Computed values

compound, space group, system, theory, remark, electronic DOS in a window of about ±0.2 eV centered on the Fermi energy [states/eV per atom]
Au6Ag2Ge, Cmmm, -, DFT-PBEsol, -, 0.323
BaAuSn, P-6m2, "(11-20) surface, 4.9 Å film", hybrid DFT (HSE06), doubtful, 0.244